First-principles data

crystal	symmetry	method	lattice constant a [Å]	lattice constant b [Å]	lattice constant c [Å]	β of the conventional cell [°]
K2Mn2Nb4O13	C2/m	PBE+U	16.85	3.931	9.715	100.4